Simulation summary

Calculations on an O atom (bonded to 3 In and 1 Zn; 3.98 Å from the defect) at an O vacancy holding two H (charge +2; as one H on metal and a hydroxyl; the missing O was bonded to 2 In and 1 Ga; nearest metals Ga at 1.7 Å, In at 2.0 Å, In at 2.4 Å, Ga at 3.3 Å and Zn at 3.8 Å) in a-InGaZnO4 at a low density of 4.75 g/cm³ with HSE06 on r2SCAN geometries (remark: such values missed their lab check; a learned potential made the glass; the sign means little, as η is near 1) yield a quadrupole coupling C_Q of ¹⁷O of -0.85 MHz.